Computed values

[DFT (PBE)] Pb₃GeSi₃C₅ (space group P3m1), neutral Si vacancy (site 3 of 3), 36-atom cell: maximum atomic displacement in the host lattice = 0.590 angstrom
[rVV10] GeBiSbTe₄ (space group R3m), free-standing 2D crystal, 1 layer: formation energy from the elements = -0.08 eV per atom
[SevenNet-0 (machine-learned potential)] Zn6S4TeSe (space group R3): formation energy referenced to the R3 phases of Zn₃S₂Se and Zn₃S₂Te = 3.707 meV/atom
[hybrid DFT (HSE06)] Al₃P₂As (space group P3m1), (112̄0) facet, 5.9 Å film: calculated band gap = 1.03 eV
[HSE06@PBE] ordered In₀.₅Ga₀.₅S (space group R3m), free-standing 2D crystal, 2 layers: calculated Eg (direct) = 2.304 eV
[r2SCAN+D3(BJ)] Hf₃S₅Se (space group Cm), free-standing 2D crystal, 1 layer: energy of cleavage = 0.32 J/m²
[DFT (LDA)] LuTaO₄ (space group Pc), (010) facet, 10.1 Å film: EA = 3.94 eV
[DFT (r2SCAN)] ThRh₂Si₂ (space group I4/mmm): a-axis length = 4.107 angstrom, c = 10.11 angstrom
[DFT (PBEsol)] Ti₂CSi (space group Pmc2₁), (010) facet, 4.7 Å film: density of states within about 0.2 eV of the Fermi energy = 0.880 states/eV per atom
[PBE+D3] AuCuAl₄ (space group I422), (100) facet, 9.2 Å film (remark: doubtful: it includes the strain energy of another functional's geometry): specific surface energy = 1.51 J/m²
[TPSS] ordered Li₂VMo₀.₅W₀.₅O₄ (space group P1̄): density of states within about 0.4 eV of the Fermi energy = 0.384 states/eV per atom
[rev-vdW-DF2] HfSeTe (space group P6̄m2), under -0.5% of biaxial strain in the (0001) plane: a-axis length = 3.724 angstrom, c = 13.55 angstrom
[DFT (PBEsol)] Co₃Pd (space group Imm2), (100) facet, 3.9 Å film: density of states within about 0.2 eV of the Fermi energy = 1.169 states/eV per atom, spin polarization ratio near the Fermi energy = -71.56 %, largest atomic spin magnetic moment = 1.996 Bohr magnetons
[DFT (LDA)] gamma-TiAl (space group P4/mmm), Si substituting for Al, 1 in 16: density of states within about 0.4 eV of the Fermi energy = 0.851 states/eV per atom
[optB88-vdW] NbAsP (space group C2/m), neutral As antisite on the Nb site, 36-atom cell: density of states within about 0.4 eV of the Fermi energy = 0.251 states/eV per atom
[DFT (LDA)] NiFe (space group R3̄m), (101̄0) facet, 5.7 Å film: WF = 4.65 eV